Relaxed structures from a DFT study of O on As's site next to a vacancy of Ga in GaAs (F-43m)

They can include metastable forms and reference structures, such as a clean host or a free molecule. Learned potentials proposed many of the starting structures, and made any amorphous part.

A periodic cell (As107Ga107O, net moment 2 μB), relaxed in HSE06:
215
Lattice="0 0 -17.0037 17.0042 0 0 0 -17.0043 0" pbc="T T T"
Ga 14.164 -8.518 -17.001
Ga 11.319 -5.675 -17.002
Ga 16.979 -5.7 -16.972
Ga 14.139 -2.863 -16.972
As 1.428 -15.703 -15.699
As 4.14 -1.405 -15.702
As 7.045 -15.601 -15.625
As 12.768 -15.601 -15.597
As 4.24 -12.795 -15.626
As 9.916 -12.766 -15.594
As 15.604 -12.774 -15.598
As 1.42 -9.924 -15.589
As 7.074 -9.923 -15.595
As 12.75 -9.936 -15.584
As 4.24 -7.069 -15.598
As 9.902 -7.088 -15.584
As 15.569 -7.113 -15.564
As 12.724 -4.271 -15.564
As 1.371 -4.249 -15.586
As 7.065 -4.234 -15.6
As 15.589 -1.466 -15.585
As 9.913 -1.416 -15.591
Ga 0.017 -14.245 -14.242
Ga 5.664 -14.177 -14.187
Ga 11.344 -14.179 -14.18
Ga 2.832 -11.364 -14.192
Ga 14.178 -11.357 -14.173
Ga 8.502 -11.338 -14.179
Ga 0.001 -8.518 -14.159
Ga 5.66 -8.494 -14.182
Ga 11.33 -8.509 -14.17
Ga 2.829 -5.654 -14.181
Ga 8.482 -5.66 -14.174
Ga 14.158 -5.681 -14.154
Ga 5.596 -2.817 -14.244
Ga 11.319 -2.833 -14.16
Ga 2.835 -0.004 -14.184
Ga 8.477 0 -14.194
Ga 14.185 -0.007 -14.18
Ga 16.979 -2.863 -14.135
As 4.248 -15.592 -12.764
As 9.916 -15.598 -12.77
As 15.602 -15.601 -12.765
As 1.414 -12.797 -12.793
As 7.083 -12.757 -12.766
As 12.757 -12.765 -12.753
As 4.244 -9.923 -12.77
As 9.916 -9.923 -12.752
As 1.413 -7.077 -12.757
As 7.075 -7.081 -12.753
As 4.24 -4.237 -12.766
As 1.414 -1.422 -12.759
As 7.044 -1.421 -12.794
As 12.76 -1.423 -12.757
As 15.589 -9.936 -12.746
As 12.744 -7.095 -12.739
As 9.902 -4.25 -12.747
As 15.569 -4.271 -12.721
Ga 2.836 -14.175 -11.344
Ga 8.511 -14.171 -11.349
Ga 14.186 -14.18 -11.34
Ga 0.011 -11.363 -11.346
Ga 5.67 -11.331 -11.348
Ga 11.342 -11.339 -11.337
Ga 2.833 -8.498 -11.337
Ga 8.5 -8.497 -11.337
Ga 14.174 -8.509 -11.325
Ga 0.001 -5.676 -11.317
Ga 5.66 -5.653 -11.34
Ga 11.33 -5.665 -11.326
Ga 2.83 -2.827 -11.334
Ga 8.477 -2.824 -11.346
Ga 14.164 -2.834 -11.317
Ga 0.009 -0.007 -11.334
Ga 5.666 0 -11.344
Ga 11.341 -0.001 -11.338
As 1.423 -15.589 -9.919
As 7.094 -15.587 -9.933
As 12.773 -15.597 -9.914
As 9.927 -12.755 -9.922
As 15.599 -12.766 -9.911
As 4.254 -12.748 -9.932
As 1.416 -9.918 -9.917
As 7.085 -9.913 -9.922
As 12.757 -9.924 -9.911
As 4.244 -7.064 -9.912
As 9.916 -7.083 -9.912
As 15.589 -7.089 -9.899
As 12.75 -4.251 -9.899
As 1.42 -4.246 -9.911
As 7.073 -4.24 -9.912
As 4.251 -1.412 -9.918
As 9.919 -1.418 -9.916
As 15.594 -1.417 -9.91
Ga 2.846 -16.993 -8.494
Ga 8.504 -16.996 -8.497
Ga 0.015 -14.181 -8.486
Ga 5.684 -14.159 -8.519
Ga 11.354 -14.171 -8.506
Ga 2.845 -11.334 -8.501
Ga 8.512 -11.328 -8.506
Ga 14.184 -11.338 -8.497
Ga 0.011 -8.489 -8.472
Ga 5.67 -8.487 -8.504
Ga 11.342 -8.498 -8.496
Ga 8.502 -5.656 -8.497
Ga 14.178 -5.662 -8.478
Ga 2.832 -5.642 -8.471
Ga 0.011 -2.826 -8.489
Ga 5.659 -2.821 -8.484
Ga 11.35 -2.825 -8.473
Ga 14.194 -0.003 -8.475
As 4.279 -15.571 -7.102
As 9.938 -15.586 -7.089
As 1.431 -12.758 -7.077
As 12.771 -12.757 -7.078
As 7.098 -12.742 -7.093
As 4.254 -9.903 -7.087
As 9.927 -9.913 -7.08
As 15.599 -9.924 -7.069
As 7.083 -7.069 -7.078
As 12.757 -7.082 -7.07
As 9.916 -4.241 -7.069
As 15.604 -4.236 -7.061
As 1.432 -1.412 -7.076
As 7.078 -1.403 -7.073
As 15.626 -15.601 -7.044
As 1.414 -7.042 -7.038
As 4.239 -4.209 -7.04
As 12.797 -1.422 -7.039
Ga 2.874 -14.172 -5.663
Ga 8.524 -14.159 -5.676
Ga 14.191 -14.178 -5.657
Ga 0.014 -11.349 -5.654
Ga 5.684 -11.316 -5.676
Ga 11.354 -11.329 -5.665
Ga 2.836 -8.491 -5.66
Ga 8.511 -8.486 -5.664
Ga 14.186 -8.495 -5.655
Ga 11.344 -5.655 -5.656
Ga 5.664 -5.647 -5.658
Ga 8.489 -2.822 -5.655
Ga 11.348 -0.001 -5.66
Ga 5.652 -16.991 -5.641
Ga 0.017 -5.593 -5.59
Ga 14.245 -2.822 -5.591
Ga 2.855 -2.744 -5.586
Ga 0.076 0 -5.606
As 7.106 -15.566 -4.269
As 4.279 -12.733 -4.264
As 1.565 -15.631 -4.204
As 12.767 -15.592 -4.243
As 15.626 -12.791 -4.234
As 9.938 -12.746 -4.249
As 1.423 -9.916 -4.246
As 7.094 -9.902 -4.249
As 12.773 -9.921 -4.238
As 4.248 -7.071 -4.243
As 9.916 -7.064 -4.238
As 15.602 -7.07 -4.235
As 7.045 -4.209 -4.234
As 12.768 -4.238 -4.234
As 9.921 -1.412 -4.246
As 4.158 -1.221 -4.159
As 1.427 -4.136 -4.133
As 15.702 -1.413 -4.131
Ga 5.592 -2.738 -2.859
Ga 8.495 -16.995 -2.84
Ga 0.076 -14.23 -2.831
Ga 5.652 -14.194 -2.844
Ga 11.348 -14.175 -2.83
Ga 14.194 -11.36 -2.828
Ga 2.846 -11.341 -2.842
Ga 8.504 -11.337 -2.839
Ga 0.009 -8.501 -2.824
Ga 5.666 -8.49 -2.83
Ga 11.341 -8.497 -2.83
Ga 2.835 -5.651 -2.827
Ga 14.185 -5.655 -2.824
Ga 8.477 -5.641 -2.83
Ga 11.337 -2.827 -2.825
Ga 14.188 -0.002 -2.829
Ga 0.122 -2.718 -2.526
As 4.159 -15.677 -1.61
As 15.702 -15.704 -1.418
As 9.921 -15.589 -1.419
As 1.433 -12.76 -1.419
As 7.078 -12.761 -1.428
As 12.797 -12.796 -1.409
As 4.251 -9.917 -1.419
As 9.92 -9.919 -1.412
As 15.594 -9.925 -1.414
As 1.414 -7.076 -1.409
As 12.76 -7.078 -1.408
As 7.044 -7.04 -1.41
As 15.589 -4.25 -1.365
As 9.913 -4.244 -1.414
As 4.14 -4.133 -1.426
As 7.073 -1.405 -1.426
As 12.763 -1.422 -1.409
O 1.077 -1.761 -1.07
Ga 5.592 -16.976 -0.093
Ga 2.856 -14.249 -0.087
Ga 2.537 -2.716 -0.115
Ga 0.122 -0.305 -0.113
Ga 8.489 -14.18 -0.009
Ga 14.246 -14.244 -0.009
Ga 5.659 -11.351 -0.01
Ga 11.35 -11.362 -0.006
Ga 0.011 -11.346 -0.005
Ga 2.83 -8.501 -0.004
Ga 8.477 -8.489 -0.007
Ga 5.596 -5.591 -0.014
Ga 8.489 -2.821 -0.01
Ga 11.337 -0.006 -0.004

A periodic cell (As107Ga107O, charge -2), relaxed in HSE06:
215
Lattice="0 0 -17.0037 17.0042 0 0 0 -17.0043 0" pbc="T T T"
Ga 16.987 -5.687 -16.982
Ga 14.152 -2.852 -16.983
As 1.448 -15.678 -15.71
As 4.158 -1.384 -15.712
As 7.065 -15.598 -15.604
As 12.77 -15.596 -15.6
As 4.24 -12.769 -15.6
As 9.92 -12.76 -15.592
As 15.608 -12.772 -15.604
As 1.418 -9.927 -15.591
As 7.079 -9.917 -15.592
As 12.756 -9.93 -15.587
As 4.242 -7.068 -15.601
As 9.908 -7.082 -15.588
As 15.576 -7.104 -15.571
As 12.734 -4.262 -15.572
As 1.386 -4.236 -15.599
As 7.065 -4.229 -15.606
As 9.909 -1.414 -15.594
As 15.604 -1.449 -15.6
Ga 0.026 -14.248 -14.252
Ga 5.59 -2.807 -14.253
Ga 8.485 -16.997 -14.185
Ga 5.669 -14.17 -14.185
Ga 11.345 -14.177 -14.18
Ga 2.84 -11.352 -14.182
Ga 14.184 -11.357 -14.179
Ga 8.502 -11.337 -14.176
Ga 0.006 -8.514 -14.167
Ga 5.661 -8.493 -14.181
Ga 11.332 -8.506 -14.173
Ga 8.481 -5.653 -14.181
Ga 14.164 -5.674 -14.16
Ga 2.831 -5.648 -14.187
Ga 11.324 -2.827 -14.17
Ga 2.832 -0.001 -14.196
Ga 14.192 -0.003 -14.188
Ga 16.987 -2.852 -14.148
As 4.248 -15.59 -12.765
As 9.921 -15.593 -12.761
As 15.604 -15.596 -12.766
As 1.415 -12.794 -12.792
As 7.085 -12.754 -12.756
As 12.759 -12.761 -12.754
As 4.246 -9.917 -12.76
As 9.918 -9.921 -12.752
As 15.592 -9.931 -12.751
As 1.415 -7.074 -12.761
As 7.078 -7.079 -12.756
As 4.242 -4.234 -12.767
As 9.908 -4.247 -12.753
As 1.417 -1.418 -12.758
As 7.045 -1.419 -12.794
As 12.765 -1.419 -12.762
As 12.748 -7.091 -12.744
As 15.576 -4.263 -12.731
Ga 2.833 -14.179 -11.339
Ga 8.504 -14.173 -11.338
Ga 14.185 -14.178 -11.34
Ga 0.012 -11.361 -11.347
Ga 5.666 -11.336 -11.338
Ga 11.34 -11.34 -11.335
Ga 2.834 -8.497 -11.338
Ga 8.499 -8.499 -11.336
Ga 14.177 -8.507 -11.328
Ga 0.006 -5.668 -11.321
Ga 5.661 -5.654 -11.342
Ga 11.332 -5.662 -11.329
Ga 2.832 -2.825 -11.33
Ga 8.479 -2.823 -11.35
Ga 14.172 -2.828 -11.321
Ga 0.011 -0.002 -11.33
Ga 5.661 -0.001 -11.341
Ga 11.344 0 -11.339
As 1.424 -15.59 -9.91
As 7.084 -15.588 -9.921
As 12.765 -15.594 -9.916
As 4.251 -12.755 -9.92
As 9.922 -12.755 -9.917
As 15.598 -12.762 -9.915
As 1.418 -9.918 -9.917
As 7.084 -9.917 -9.918
As 12.757 -9.922 -9.913
As 4.246 -7.075 -9.918
As 9.918 -7.083 -9.914
As 15.591 -7.084 -9.904
As 1.418 -4.243 -9.908
As 7.079 -4.243 -9.918
As 12.756 -4.248 -9.905
As 4.25 -1.412 -9.911
As 9.922 -1.418 -9.919
As 15.596 -1.416 -9.908
Ga 2.841 -17 -8.467
Ga 14.19 -16.999 -8.48
Ga 0.01 -14.175 -8.479
Ga 5.656 -14.185 -8.486
Ga 11.344 -14.174 -8.498
Ga 2.832 -11.345 -8.49
Ga 8.501 -11.339 -8.495
Ga 14.181 -11.339 -8.496
Ga 0.011 -8.488 -8.474
Ga 5.666 -8.497 -8.499
Ga 11.34 -8.5 -8.495
Ga 2.84 -5.653 -8.482
Ga 8.502 -5.659 -8.498
Ga 14.184 -5.656 -8.479
Ga 0.03 -2.805 -8.471
Ga 5.666 -2.828 -8.483
Ga 11.353 -2.824 -8.475
Ga 8.496 -0.004 -8.492
As 4.256 -15.585 -7.058
As 9.924 -15.588 -7.081
As 15.61 -15.602 -7.059
As 1.437 -12.77 -7.065
As 7.085 -12.753 -7.081
As 12.762 -12.756 -7.079
As 4.251 -9.915 -7.08
As 9.922 -9.918 -7.08
As 15.597 -9.92 -7.073
As 7.085 -7.079 -7.081
As 12.759 -7.081 -7.074
As 4.24 -4.234 -7.066
As 9.92 -4.243 -7.075
As 15.608 -4.231 -7.063
As 7.071 -1.401 -7.069
As 1.415 -7.043 -7.041
As 1.431 -1.405 -7.044
As 12.796 -1.42 -7.042
Ga 8.489 -14.184 -5.651
Ga 14.193 -14.172 -5.663
Ga 0.009 -11.356 -5.66
Ga 5.656 -11.349 -5.65
Ga 11.344 -11.337 -5.661
Ga 2.833 -8.496 -5.656
Ga 8.504 -8.497 -5.662
Ga 14.185 -8.495 -5.657
Ga 11.345 -5.655 -5.658
Ga 5.669 -5.649 -5.665
Ga 8.485 -2.827 -5.662
Ga 11.344 -0.002 -5.657
Ga 0.113 -16.901 -5.582
Ga 2.776 -14.246 -5.589
Ga 0.025 -5.583 -5.588
Ga 14.256 -2.81 -5.588
Ga 2.94 -2.731 -5.589
Ga 5.596 -0.064 -5.592
As 7.059 -15.583 -4.252
As 4.256 -12.777 -4.25
As 12.768 -15.591 -4.245
As 9.924 -12.754 -4.247
As 15.61 -12.776 -4.233
As 1.424 -9.925 -4.245
As 7.085 -9.914 -4.247
As 12.765 -9.919 -4.241
As 4.248 -7.07 -4.245
As 9.921 -7.074 -4.242
As 15.604 -7.069 -4.239
As 7.065 -4.231 -4.237
As 12.77 -4.235 -4.239
As 1.447 -4.125 -4.158
As 9.913 -1.411 -4.246
As 15.713 -1.387 -4.158
As 1.623 -15.757 -4.078
As 4.08 -1.22 -4.089
Ga 0.113 -14.253 -2.934
Ga 5.586 -2.724 -2.941
Ga 8.471 -16.998 -2.837
Ga 5.596 -14.243 -2.767
Ga 11.344 -14.178 -2.829
Ga 2.841 -11.368 -2.835
Ga 14.19 -11.355 -2.836
Ga 8.496 -11.343 -2.827
Ga 0.011 -8.505 -2.828
Ga 5.661 -8.494 -2.829
Ga 11.344 -8.496 -2.831
Ga 2.832 -5.639 -2.83
Ga 8.485 -5.65 -2.838
Ga 14.192 -5.647 -2.828
Ga 11.334 -2.823 -2.829
Ga 14.201 -0.001 -2.83
Ga 0.139 -2.695 -2.556
As 4.08 -15.746 -1.611
As 15.713 -15.677 -1.444
As 9.913 -15.589 -1.42
As 1.431 -12.791 -1.426
As 7.071 -12.766 -1.43
As 12.796 -12.793 -1.411
As 4.25 -9.924 -1.419
As 9.922 -9.915 -1.413
As 15.596 -9.927 -1.415
As 1.417 -7.077 -1.413
As 12.765 -7.073 -1.412
As 7.045 -7.041 -1.412
As 9.909 -4.241 -1.416
As 15.604 -4.235 -1.382
As 4.159 -4.123 -1.447
As 7.042 -1.4 -1.431
As 12.762 -1.417 -1.414
O 1.078 -1.757 -1.074
Ga 5.586 -16.894 -0.107
Ga 2.94 -14.245 -0.099
Ga 2.56 -2.696 -0.135
Ga 0.139 -0.275 -0.137
Ga 8.485 -14.173 -0.004
Ga 14.256 -14.247 -0.021
Ga 0.031 -11.364 -0.026
Ga 5.666 -11.352 -0.003
Ga 11.353 -11.36 -0.007
Ga 2.832 -8.505 -0.006
Ga 8.479 -8.485 -0.007
Ga 14.172 -8.514 -0.003
Ga 11.324 -5.665 -0.004
Ga 5.59 -5.582 -0.024
Ga 8.472 -2.801 -0.03
Ga 11.334 -0.002 -0.008
